{"formula": "glassy HfAl2O5", "case": "one He atom, deepest energy well in a single cell, centered 2.44 Å from the closest atom of the undisturbed matrix, with a closest contact of 2.51 Å between He and O", "xc": "rev-vdW-DF2 on r2SCAN+rVV10 geometries", "remark": "not checked against measurements; a learned potential made the glass", "insertion energy (from the gas phase, negative when bound) [eV]": 0.19}
{"formula": "Co", "sg": "P6_3/mmc", "case": "O at a vacancy trap site, ferromagnetic, O coordinated by 5 Co, including the vacancy formation energy, referenced to H2O with H2 released", "xc": "RPBE", "remark": "not checked against measurements", "solution energy E_sol excluding zero-point energy [eV]": 3.36, "solution energy E_sol including zero-point energy [eV]": 3.14}
{"formula": "phosphosilicate glass with one P to eight Si (modelled as Si32P4O74)", "case": "one Ne atom, at one cell's lowest site, centred 2.93 Å from the nearest atom of the undisturbed glass, closest contact Ne to O 2.94 Å", "xc": "PBE0-D3(BJ) on r2SCAN+rVV10 geometries", "remark": "not checked against measurements; the glass is a bond-switching model", "insertion energy (from the gas phase, negative when bound) [eV]": -0.08}
{"formula": "NiSi", "sg": "Pnma", "case": "Mo interstitial", "xc": "RPBE on r2SCAN geometries", "remark": "not checked against measurements; it pushes an atom of Ni off its site", "solution energy of Mo relative to bulk Mo [eV]": 1.82}
{"formula": "zinc interstitial in hydrogenated silicon nitride glass (SiN:H), 20 at.% hydrogen", "case": "charge +2, Fermi level at the gap centre, ⟨lowest-energy site⟩ averaged over the simulation cells", "xc": "HSE06 on r2SCAN geometries", "remark": "not checked against measurements; the glass is a bond-switching model; the guest binds to a flaw of the glass in some cells", "solution energy relative to a free Zn atom [eV]": 0.69}
{"formula": "Pd", "sg": "Fm-3m", "case": "N interstitial, preferred site, N from NH3 with H2 evolution", "xc": "PBEsol on rescaled r2SCAN geometries", "remark": "the same calculation in r2SCAN missed its lab check on heats of solution; run without spin, though r2SCAN would give the crystal moments", "solution energy E_sol excluding zero-point energy [eV]": 2.33, "impurity solution energy after r2SCAN zero-point correction [eV]": 1.90}
{"formula": "Ag_i in amorphous SiO2", "case": "charge +2, Fermi level at the gap centre, ⟨lowest-energy site⟩ averaged over the simulation cells", "xc": "HSE06 on r2SCAN geometries", "remark": "not checked against measurements; a learned potential made the glass; an electronic state is unsure", "solution energy relative to a free Ag atom [eV]": 3.54}
{"formula": "Ni2Al3", "sg": "P-3m1", "case": "C interstitial, energetically preferred site, surrounded by 1 Ni and 4 Al, C chemical potential from diamond", "xc": "DFT (r2SCAN)", "remark": "not checked against measurements", "solution energy E_sol excluding zero-point energy [eV]": 2.90}